Computed values

When V6Ra10O25 (space group P-6, #174) is calculated with DFT-r2SCAN, the theoretical density is 6.14 g/cm^3, the energy above the lowest-energy combination of other phases is 25 meV per atom and the cohesive energy is 5.80 eV atom⁻¹. When Y2GeI2 (space group R-3m, #166) is calculated with rev-vdW-DF2, the theoretical density is 5.21 g/cm^3 and the energy above the lowest-energy combination of other phases is -47 meV per atom. We ran DFT-r2SCAN on Cu4TiSe4 (space group P-43m) and found that its theoretical density is 5.80 g/cm^3, its energy above the lowest-energy combination of other phases is 6 meV per atom and its cohesive energy is 3.95 eV atom⁻¹. When PtPdTe4 (space group P2/m, #10) is calculated with r²SCAN+rVV10, the theoretical density is 9.10 g/cm^3, the energy above the lowest-energy combination of other phases is 1 meV per atom, the cohesive energy is 3.82 eV atom⁻¹ and the DOS(EF) is 0.46 per eV per atom. We ran DFT-PBE on Sn2CaLi2 (space group I4/mmm, #139) and found that its theoretical density is 3.93 g/cm^3, its energy above the lowest-energy combination of other phases is 46 meV per atom, its cohesive energy is 2.74 eV atom⁻¹ and its DOS(EF) is 0.43 per eV per atom. We ran DFT-r2SCAN on AuBa2NaO4 (space group P4/mmm, #123) and found that its theoretical density is 6.91 g/cm^3, its energy above the lowest-energy combination of other phases is -36 meV per atom and its cohesive energy is 4.45 eV atom⁻¹. When ZrSc2O5 (space group P-1, #2) is calculated with DFT (LDA), the theoretical density is 4.81 g/cm^3. We ran r²SCAN+rVV10 on Nb2ZrZnO8 (space group P2, #3) and found that its theoretical density is 5.64 g/cm^3, its energy above the lowest-energy combination of other phases is 19 meV per atom and its cohesive energy is 6.62 eV atom⁻¹. We ran DFT-PBEsol on NiLi3NCl (space group Imm2, #44) and found that its theoretical density is 2.23 g/cm^3 and its DOS(EF) is 0.20 per eV per atom. When ordered Li2Br1.5Cl1.5O3 (space group Pm, #6) is calculated with r²SCAN+rVV10, the theoretical density is 2.44 g/cm^3 and the cohesive energy is 2.80 eV atom⁻¹. When CuLi2B (space group P-3m1, #164) is calculated with DFT-PBE, the theoretical density is 2.87 g/cm^3, the energy above the lowest-energy combination of other phases is 99 meV per atom, the cohesive energy is 3.25 eV atom⁻¹ and the DOS(EF) is 0.26 per eV per atom. When lead chloride iodide (PbICl) (space group P4/nmm, #129) is calculated with rev-vdW-DF2, the theoretical density is 6.68 g/cm^3 and the energy above the lowest-energy combination of other phases is 15 meV per atom. We ran DFT-r2SCAN on Ga2Zn2Na (space group I4/mmm, #139) and found that its theoretical density is 5.18 g/cm^3, its cohesive energy is 2.03 eV atom⁻¹ and its DOS(EF) is 0.40 per eV per atom. We ran rev-vdW-DF2 on YBiTe8 (space group P4mm) and found that its theoretical density is 6.95 g/cm^3, its energy above the lowest-energy combination of other phases is 69 meV per atom and its DOS(EF) is 0.43 per eV per atom. We ran vdW-DF-cx on YGe3 (space group Cmcm, #63) and found that its theoretical density is 6.32 g/cm^3 and its DOS(EF) is 0.31 per eV per atom. We ran r²SCAN+rVV10 on AuPtBa2Sb2 (space group P-6m2, #187) and found that its theoretical density is 8.38 g/cm^3, its energy above the lowest-energy combination of other phases is 0 meV per atom, its cohesive energy is 4.40 eV atom⁻¹ and its DOS(EF) is 0.30 per eV per atom. We ran DFT-r2SCAN on rubidium cadmium fluoride (RbCdF3) (space group Cmmm, #65) and found that its theoretical density is 4.89 g/cm^3 and its cohesive energy is 3.57 eV atom⁻¹. As measured, RbCdF3 (perovskite (cubic), Pm-3m) has a density of 4.971 g/cm³ (298 K, X-ray). When TlInTe2 (space group Fd-3m) is calculated with DFT-r2SCAN, the theoretical density is 7.39 g/cm^3, the energy above the lowest-energy combination of other phases is 103 meV per atom, the cohesive energy is 2.65 eV atom⁻¹ and the DOS(EF) is 0.21 per eV per atom. We ran DFT-PBEsol on Pt2BaP2 (space group I4/mmm, #139) and found that its theoretical density is 9.57 g/cm^3 and its DOS(EF) is 0.69 per eV per atom. When TlInSnTe4 (space group I222) is calculated with r²SCAN+rVV10, the theoretical density is 6.12 g/cm^3, the energy above the lowest-energy combination of other phases is 34 meV per atom and the cohesive energy is 2.96 eV atom⁻¹. We ran DFT-r2SCAN on RhAsS (space group P213) and found that its theoretical density is 7.12 g/cm^3, its energy above the lowest-energy combination of other phases is 7 meV per atom and its cohesive energy is 4.49 eV atom⁻¹. Experiment gives RhAsS (pyrite type, Pa-3) a density of 7.22 g/cm³ (298 K, X-ray density). When SrAs (space group R-3m, #166) is calculated with r²SCAN+rVV10, the theoretical density is 4.42 g/cm^3, the energy above the lowest-energy combination of other phases is 56 meV per atom, the cohesive energy is 3.74 eV atom⁻¹ and the DOS(EF) is 0.34 per eV per atom. We ran DFT-r2SCAN on Ru2Zr2SbTe (space group P-4m2, #115) and found that its theoretical density is 8.41 g/cm^3, its energy above the lowest-energy combination of other phases is 52 meV per atom, its cohesive energy is 5.54 eV atom⁻¹ and its DOS(EF) is 0.99 per eV per atom. We ran DFT-r2SCAN on MgCsH3 (space group P6_3/mmc, #194) and found that its theoretical density is 2.90 g/cm^3, its energy above the lowest-energy combination of other phases is 0 meV per atom and its cohesive energy is 2.21 eV atom⁻¹. We ran DFT-r2SCAN on HfNaRbO3 (space group Cmcm, #63) and found that its theoretical density is 5.59 g/cm^3, its energy above the lowest-energy combination of other phases is 29 meV per atom and its cohesive energy is 5.53 eV atom⁻¹. We ran DFT-PBEsol on AcLi2RbF6 (space group P4/mmm, #123) and found that its theoretical density is 5.99 g/cm^3. We ran DFT-r2SCAN on SnCaBa (space group Pnma, #62) and found that its theoretical density is 4.30 g/cm^3, its energy above the lowest-energy combination of other phases is -58 meV per atom and its cohesive energy is 3.29 eV atom⁻¹. We ran DFT-PBEsol on Al4Si9P3 (space group P-4m2, #115) and found that its theoretical density is 2.29 g/cm^3 and its DOS(EF) is 0.06 per eV per atom. When scandium trialuminide (ScAl3) (space group I4/mmm, #139) is calculated with DFT-r2SCAN, the theoretical density is 3.02 g/cm^3, the energy above the lowest-energy combination of other phases is 54 meV per atom, the cohesive energy is 4.13 eV atom⁻¹ and the DOS(EF) is 0.42 per eV per atom. Experiment gives ScAl3 (Pm-3m) a density of 3.032 g/cm³ (X-ray density). When Nb2SiB2 (space group P4/mbm, #127) is calculated with DFT-PBEsol, the theoretical density is 6.91 g/cm^3 and the DOS(EF) is 0.71 per eV per atom. We ran vdW-DF-cx on LiNbTeO6 (space group P312) and found that its theoretical density is 4.81 g/cm^3 and its energy above the lowest-energy combination of other phases is 59 meV per atom. When TaK2SbO6 (space group R3, #146) is calculated with DFT-r2SCAN, the theoretical density is 5.14 g/cm^3, the energy above the lowest-energy combination of other phases is 58 meV per atom and the cohesive energy is 5.22 eV atom⁻¹.